First-principles data

CuS4Se4Zr4 [F-43m], (0 0 1) slab, thickness t = 15.6 Å
functional: r²SCAN
mean density of states in a window of roughly ±0.2 eV centred on E_F: 0.249 states/eV per atom

Au2MgYZn2 [P-3m1], (11-20) slab, thickness t = 4.4 Å
functional: r²SCAN
surface formation energy: 1.15 J/m²

Sc2Ga2AlN5 [R3m], Ti substituting for Sc (site 2 of 2), 1 in 8
functional: HSE
calculated widest gap in the density of states around E_F: 2.089 eV
calculated HOMO-LUMO gap: 0.000 eV

NbMo [Pm-3m], (110) surface, 9.0 Å film
functional: LDA
work function φ: 4.68 eV